self-trapped holes (a peroxide at charge +2) in amorphous In-Ga-Zn oxide (In:Ga:Zn = 5:1:3) by r²SCAN (remark: a learned potential made the glass; not checked against measurements, and a related check on crystals missed) -> standard deviation over sites at the top of the valence band of the transition level above valence band (+2/0) 0.15 eV